Simulation summary

clean rutile GeO2(110), ordered monolayer of the sulfonic acid C8H18O3S (R-SO3H → RSO3* + H*, R = octyl, H* on a surface anion), 2.8 molecules per square nanometre, with 1 in the computational cell
functional: optB88-vdW on rev-vdW-DF2 geometries
remark: this kind of calculation missed its lab check; sensitive to the slab's thickness; such changes were mostly too negative
change in work function on coating (the step in the vacuum level, with no band bending): -1.87 eV

adsorbate-free anatase TiO2(101), ordered monolayer of the alcohol C10H5F17O (R-OH → RO* + H*, R = 1H,1H,2H,2H-perfluorodecyl, H* on a surface anion), 2.58 molecules per square nanometre, with 1 in the computational cell
functional: rev-vdW-DF2
remark: this kind of calculation missed its lab check; such changes were mostly too negative; protons moved, so the layer isn't quite the equation's product
change in work function on coating (the step in the vacuum level, with no band bending): -0.93 eV

unfunctionalized AlN(10-10), ordered monolayer of the thiol C6H6S (R-SH → RS* + H*, R = phenyl, H* on a surface anion), 3.24 molecules per square nanometre, with 1 in the computational cell
functional: BEEF-vdW on rev-vdW-DF2 geometries
remark: this kind of calculation missed its lab check; such changes were mostly too negative
change in work function on coating (the step in the vacuum level, with no band bending): -0.37 eV

bare hexagonal La2O3(0001), ordered monolayer of the thiol C18H38S (R-SH → RS* + H*, R = octadecyl, H* on a surface anion), 2.99 molecules per square nanometre, with 2 in the computational cell
functional: rev-vdW-DF2
remark: this kind of calculation missed its lab check; such changes were mostly too negative; includes a rearrangement of the surface
change in work function on coating (the step in the vacuum level, with no band bending): -0.28 eV

bare NiAl(110), ordered monolayer of the thiol C10H5F17S (R-SH → RS* + ½ H2, R = 1H,1H,2H,2H-perfluorodecyl), 2.47 molecules per nm², 2 per cell
functional: optB88-vdW on rev-vdW-DF2 geometries
remark: this kind of calculation missed its lab check; such changes were mostly too negative; noisy by about 0.05 eV
change in work function on coating: 0.10 eV

Si(111), with one OH on each top Si atom, ordered monolayer of the silanetriol C8H20O3Si (O-H* + R-Si(OH)3 → O-Si(OH)2R* + H2O, R = octyl), 3.91 molecules per square nanometre, with 2 in the computational cell
functional: r²SCAN+rVV10 on rev-vdW-DF2 geometries
remark: this kind of calculation missed its lab check; such changes were mostly too negative; the silanes aren't cross-linked
change in work function on coating (the step in the vacuum level, with no band bending): 0.61 eV

(111) face of bare gold, ordered monolayer of the phosphonic acid C11H26NO3P (R-PO(OH)2 → RPO3H* + ½ H2, R = 11-aminoundecyl), 3.43 molecules per square nanometre, with 1 in the computational cell
functional: rev-vdW-DF2
remark: this kind of calculation missed its lab check; such changes were mostly too negative; without the herringbone reconstruction
change in work function on coating: -1.18 eV

bare TiN(100), ordered monolayer of the alkyne C20H38 (R-C≡CH → RCC* + ½ H2, R = octadecyl), 4.48 molecules per nm², 2 per cell
functional: optB88-vdW on rev-vdW-DF2 geometries
remark: this kind of calculation missed its lab check; such changes were mostly too negative; noisy by about 0.05 eV
change in work function on coating: 0.69 eV

bare Ru(0001), ordered monolayer of the phosphonic acid C12H27O3P (R-PO(OH)2 → RPO3H* + ½ H2, R = dodecyl), 3.97 molecules per nm², 1 per cell
functional: rev-vdW-DF2
remark: this kind of calculation missed its lab check; such changes were mostly too negative
change in work function on coating: -2.59 eV

(110) face of bare molybdenum, ordered monolayer of the carboxylic acid C12H25NO2 (R-COOH → RCOO* + ½ H2, R = 11-aminoundecyl), 4.77 molecules per square nanometre, with 1 in the computational cell
functional: r²SCAN+rVV10 on rev-vdW-DF2 geometries
remark: this kind of calculation missed its lab check; such changes were mostly too negative; a carboxylate has bent over, and binds through its carbon too
change in work function on coating: -1.73 eV

unfunctionalized ZrN(100), ordered monolayer of the thiol C18H38S (R-SH → RS* + ½ H2, R = octadecyl), 3.82 molecules per square nanometre, with 2 in the computational cell
functional: BEEF-vdW on rev-vdW-DF2 geometries
remark: this kind of calculation missed its lab check; such changes were mostly too negative
change in work function on coating: 1.01 eV

pristine (010) surface of β-Ga2O3, ordered monolayer of the sulfonic acid C12H26O3S (R-SO3H → RSO3* + H*, R = dodecyl, H* on a surface anion), 4.37 molecules per square nanometre, with 3 in the computational cell
functional: r²SCAN+rVV10 on rev-vdW-DF2 geometries
remark: this kind of calculation missed its lab check; such changes were mostly too negative
change in work function on coating (the step in the vacuum level, with no band bending): -1.21 eV